{"compound": "grain boundary diffusion of Ru along the Σ7 (321)[-111] symmetric tilt boundary in fcc Ir", "method": "PBEsol", "remark": "the same calculation in r2SCAN missed its lab check", "relative energy of substitutional Ru, referenced to the most stable Ru state there [eV]": 0.00, "excess energy of the Ru_Ir–V_Ir defect complex over the most favorable Ru state there [eV]": 1.56}